formula & case & method & remark & gallium 4p content of the orbital containing the added electron in the rearranged negative ion [%] & ⟨r²⟩^(1/2) of the extra electron's orbital in the rearranged anion [angstrom] \\
\hline
gaseous Ga(allyl) & name: (allyl)gallium & ωB97M-V//ωB97X-D3(BJ) & more diffuse functions might bind the anion more; the ion is at best metastable & 95 & 2.8 \\